Computed values

## tetragonal Mo2 Ni1 Ti3 (P4/mmm), Cr incorporated on the Mo sublattice, 1 in 8
r2SCAN meta-GGA results
density of electronic states g(E) within roughly 0.4 eV on either side of the Fermi level: 0.984 states/eV per atom
electron spin polarization in an energy window around EF: -2.73 %
total spin magnetic moment of the cell: 2.73 Bohr magnetons
max. atomic spin moment ms: 2.878 Bohr magnetons

## Al2Se2Te (I41md), As substituting for Se, 1 in 16
r2SCAN meta-GGA results
total spin magnetic moment of the cell: 1 Bohr magnetons
max. atomic spin moment ms: 0.357 Bohr magnetons

## monoclinic Ge2 Si1 Sn3 (Cm), (010) facet, 4.3 Å film, hydrogen-capped
r2SCAN meta-GGA results
excess energy per unit surface area vs. the bulk and free H2 molecules: 0.363 J/m^2

## orthorhombic Ga2 Sb1 Zr5 (Fmmm), Sn incorporated on the Sb sublattice, 1 in 4
DFT-LDA results
remark: doubtful: it includes the strain energy of another functional's geometry
substitution energy E_sub: 0.70 eV

## Bi1 Sb1 Sn1 Te4, freestanding sheet
HSE06 hybrid DFT results
calculated largest eigenvalue gap in the neighborhood of the Fermi level: 0.952 eV
calculated highest occupied to lowest unoccupied eigenvalue gap: 0.952 eV

## monoclinic Ir3 Ru3 W2 (Pm), Pd incorporated on the Ir sublattice (site 3 of 3), 1 in 12
r2SCAN meta-GGA results
substitution energy E_sub: 0.81 eV

## orthorhombic Ni1 Pd1 Sn8 (C222)
r2SCAN meta-GGA results
volume: 23.5 Å³/atom

## trigonal Hf1 P1 Ti1 (P31m), Sc incorporated on the Hf sublattice, 1 in 9
HSE12s results
density of electronic states g(E) within roughly 0.4 eV on either side of the Fermi level: 0.578 states/eV per atom